DFT results

Cu2CmBS4 (space group P3121, No. 152) / DFT (r2SCAN) / density 6.19 g/cm³ / energy above competing phases 14 meV/atom / cohesive energy 4.67 eV/atom
Mn2Al3 (space group P4132, No. 213) / DFT (r2SCAN) / density 4.54 g/cm³ / energy above competing phases 92 meV/atom / cohesive energy 3.65 eV/atom / states at Fermi level 0.42 per eV per atom
K2Na2Sr2Hg2BiSbAs2 (space group Pm, No. 6) / DFT (r2SCAN) / density 5.49 g/cm³ / energy above competing phases 7 meV/atom / cohesive energy 2.32 eV/atom
Mg4Cu3ZnGe4 (space group P-43m) / r2SCAN+rVV10 / density 5.22 g/cm³ / energy above competing phases 70 meV/atom / cohesive energy 3.27 eV/atom / states at Fermi level 0.33 per eV per atom
Rh2O3 (space group Pbcn) / DFT (r2SCAN) / density 8.31 g/cm³ / energy above competing phases -33 meV/atom / cohesive energy 4.77 eV/atom; vs experimental value: density 8.28 g/cm³ (high-pressure orthorhombic, directly measured density)
TmGeO (space group P-3m1) / DFT (r2SCAN) / density 8.44 g/cm³ / energy above competing phases 32 meV/atom
ordered NaBa0.75Sr0.25TiTaO6 (space group Cm, No. 8) / r2SCAN+rVV10 / density 6.36 g/cm³ / energy above competing phases 24 meV/atom / cohesive energy 6.56 eV/atom
BiZnO3 (space group R3) / DFT (r2SCAN) / density 8.44 g/cm³ / energy above competing phases 116 meV/atom / cohesive energy 3.65 eV/atom